{"compound": "orthorhombic ruthenium sesquisilicide", "system": "(010)-oriented surface, terminated by Ru over 2 Si and Ru, from the bulk band edges", "method": "HSE06", "CBM depth below vacuum [eV]": 3.83}
{"compound": "Pb3SI3Br", "space_group": "P2_1/m, #11", "system": "(001)-oriented surface, terminated by I over Br, from the bulk band edges", "method": "r²SCAN+rVV10", "CBM depth below vacuum [eV]": 3.78}